r²SCAN+D4 predicts that CaIO6RbSr (R3) has a volume of 16.0 A^3/atom.
DFT (PBEsol) gives CaLi2O4Ti (I-42m) a volume of 11.0 A^3/atom.
rMS-RPBEl predicts that Hf2OZr2 (P-3m1) has a volume of 18.7 A^3/atom.
OFR2 gives zinc-blende GaSb (F-43m) a volume of 28.2 A^3/atom.
rev-vdW-DF2 gives Ba2Au (I4/mmm) a volume of 41.1 A^3/atom.
DFT (PBEsol) gives Se5Sn4Zn (I4) a volume of 25.2 A^3/atom.
DFT (PBEsol) gives As2LaLi3 (P-3m1) a volume of 18.6 A^3/atom.
CHGNet 0.3.0 (machine-learned potential) gives Ti5Ru (Cmmm) (remark: doubtful: it relaxed to a cell whose proportions differ from the given one's by over 8%) a volume of 16.4 A^3/atom.
DFT (PBEsol) predicts that Br2IK (R-3m) has a volume of 48.1 A^3/atom.
r2SCAN meta-GGA gives CdCsNaS2 (I-4m2) a volume of 28.1 A^3/atom.
HSE06 hybrid DFT predicts that CCrN2Nb2 (Immm) has a volume of 10.2 A^3/atom.
optPBE-vdW predicts that BiFTe (P6_3mc) has a volume of 28.3 A^3/atom.